DFT results

r2SCAN+rVV10 gives cluster of 5 Sn atoms on Si(111) terminated by a single H on each top Si atom (remark: this method missed its lab check; reactions weren't searched for, so a lower one may exist) an energy of the surface-bond-breaking configuration relative to the lowest-energy intact configuration of -0.40 eV.

r2SCAN+rVV10 predicts that an Al_3 cluster adsorbed on the α-cristobalite SiO2(101) surface at a coverage of 4.9 single silanols/nm² (remark: this method missed its lab check; reactions weren't searched for, so a lower one may exist) has an energy of the surface-bond-breaking configuration relative to the lowest-energy intact configuration of -2.12 eV.